Cs₃HgInTeS₃ in P2₁/c, No. 14 | r2SCAN meta-GGA | shear modulus 5 GPa | Young's modulus 14 GPa